Computed values

Task: estimate the RPBE ΔSCF on r²SCAN+rVV10 geometries result for a surface Ti atom (bonded to H and 5 N; 0.1 Å below the adsorbate-free surface's top heavy atom) beside intact adsorbed SiH(NMe2)3 on bare (100) face of TiN (surface coverage 0.86 nm⁻²) (remark: its lab check passed, but had no case like this; its calibration, in a metal, may not carry over).
Answer: Ti 2p3/2 core-electron binding energy (CEBE) from EF on a scale anchored to one measured line 454.76 eV

Q: What does LAK ΔSCF on r²SCAN geometries give for a Ti atom (bonded to 6 N at 2.09 to 2.13 Å; 4.2 Å into the electrode from the electrode's outer plane against the amorphous SiO2) in a stack of amorphous HfO2 and amorphous SiO2 between TiN(001) electrodes with 1.7 more O per nm² (remark: atoms' shifts narrowly missed their lab check; one small model of the interface)?
A: The BE(Ti 2p3/2) from the Fermi level after calibration against a single measured line is 455.01 eV and the Ti 2p CLS vs. mean BE inside the electrode is 0.00 eV.

Q: What does r²SCAN ΔSCF on r²SCAN+rVV10 geometries give for a surface Ti atom (bonded to 8 Si, and to O of the adsorbate; level with the adsorbate-free surface's top heavy atom) beside intact adsorbed MeOH on clean C54 TiSi2(001) surface (surface coverage 0.64 nm⁻²) (remark: its lab check passed, but had no case like this; the thin slab distorts; the surface is metastable, as it has a lower form; its calibration, in a metal, may not carry over)?
A: The Ti 2p3/2 core-electron binding energy (CEBE) from EF on a scale anchored to one measured line is 454.02 eV.

Task: estimate the LAK ΔSCF on r²SCAN geometries result for a Ti atom (bonded to 6 N at 2.08 to 2.14 Å; 4.4 Å into the electrode from the electrode's outer plane) in a stack of TiN(001)/m-HfO2(010)/TiN(001) stack with 7.5 extra O atoms per nm² (remark: atoms' shifts narrowly missed their lab check; one small model of the interface).
Answer: BE(Ti 2p3/2) from the Fermi level after calibration against a single measured line 455.03 eV and Ti 2p CLS vs. mean BE inside the electrode 0.01 eV

Task: estimate the r²SCAN ΔSCF on r²SCAN+rVV10 geometries result for a Ti atom (in Cl3Ti; bonded to 3 Cl, and to 3 Mo of the surface) of the adsorbed product of the step TiCl4 → TiCl3* + Cl* on clean (110) surface of molybdenum (surface coverage 0.89 nm⁻²) (remark: its lab check passed, but had no case like this; its calibration, in a metal, may not carry over; the product may have lower forms; less sure for a transition metal in a compound).
Answer: Ti 2p3/2 core-electron binding energy (CEBE) from EF on a scale anchored to one measured line 454.10 eV

Q: What does HSE06 ΔSCF on r²SCAN+rVV10 geometries give for fluorinated anatase TiO2(001), with 4.7 terminal F per nm² (remark: its lab check passed, but had no case like this; the real surface's full reconstruction is left out; its calibration, in a metal, may not carry over)?
A: The vacuum-referenced Ti 2p3/2 XPS binding energy of the interior component at a depth of roughly 5 Å (calibrated to a single measured peak) is 464.73 eV.

Task: estimate the PBEsol ΔSCF on r²SCAN geometries result for a Ti atom (bonded to 1 C at 2.10 Å, 1 O at 2.54 Å, 3 Al at 2.82 to 2.91 Å and 1 Hf at 3.27 Å; in the electrode's outer plane) in a stack of Ti3AlC(001)/m-HfO2(001)/Ti3AlC(001) stack (remark: atoms' shifts narrowly missed their lab check; one small model of the interface; the stack's own moments are left out).
Answer: BE(Ti 2p3/2) from the Fermi level after calibration against a single measured line 454.78 eV, Ti 2p CLS vs. mean BE inside the electrode 0.19 eV, initial-state Ti 2p CLS (vs. electrode interior average) 0.41 eV and Ti 2p BE shift due to final-state effects, relative to the mean BE inside the electrode -0.22 eV

Task: estimate the r²SCAN ΔSCF on r²SCAN+rVV10 geometries result for a Ti atom (bonded to 4 Br, and to Ru of the surface) of intact adsorbed TiBr4 on bare (110) face of RuAl (surface coverage 1.00 nm⁻²) (remark: its lab check passed, but had no case like this; partly dissociated, with a bond stretched by over 18%; its calibration, in a metal, may not carry over; at best metastable, as a reacted form is lower; less sure for a transition metal in a compound).
Answer: Ti 2p3/2 core-electron binding energy (CEBE) from EF on a scale anchored to one measured line 454.64 eV